First-principles data

[r2SCAN+rVV10] C33H24N4 (P1, no. 1): C 2p PDOS per atom integrated over occupied states = 2.8, barycentre of the filled part of the C 2p band referenced to the valence band edge E_v = -4.97 eV, H 1s PDOS per atom integrated over occupied states = 0.7, barycentre of the filled part of the H 1s band referenced to the valence band edge E_v = -5.97 eV, N 2p PDOS per atom integrated over occupied states = 3.5, barycentre of the filled part of the N 2p band referenced to the valence band edge E_v = -3.46 eV
[r2SCAN] InGa9Sn2 (P4/mmm, no. 123): In 5s PDOS per atom integrated over occupied states = 1.1, occupied In 5s band center relative to the Fermi level = -5.11 eV, In 5p PDOS per atom integrated over occupied states = 1.8, occupied In 5p band center relative to the Fermi level = -4.73 eV, Ga 4s PDOS per atom integrated over occupied states = 1.3, occupied Ga 4s band center relative to the Fermi level = -5.38 eV
[r2SCAN] NiIr2Zn (C2/m, no. 12): Ni 3d PDOS per atom integrated over occupied states = 8.8, occupied Ni 3d band center relative to the Fermi level = -2.06 eV, Ir 5d PDOS per atom integrated over occupied states = 8.1, occupied Ir 5d band center relative to the Fermi level = -3.30 eV, Zn 3d PDOS per atom integrated over occupied states = 10, occupied Zn 3d band center relative to the Fermi level = -7.45 eV
[r2SCAN+rVV10] Ca2PbGeCl8 (P2/m, no. 10): Pb 6s PDOS per atom integrated over occupied states = 2.0, barycentre of the filled part of the Pb 6s band referenced to the valence band edge E_v = -6.12 eV, Pb 6p PDOS per atom integrated over occupied states = 1.2, Ge 4s PDOS per atom integrated over occupied states = 2.0, barycentre of the filled part of the Ge 4s band referenced to the valence band edge E_v = -5.47 eV, Ge 4p PDOS per atom integrated over occupied states = 1.4